First-principles data

We ran PET-OMat-S (machine-learned potential) on PtCdAl$_{4}$ (space group R$\bar{3}$m, No. 166) and found that its C$_{44}$ is 28.71 GPa, its Poisson's ratio from the Hill-averaged bulk and shear moduli is 0.361, its v$_{L}$ (polycrystal) is 4.485 km s⁻¹, its transverse wave speed c$_{T}$ in a polycrystalline solid is 2.090 km s⁻¹ and its θ$_{D}$ from elastic constants is 261.4 K.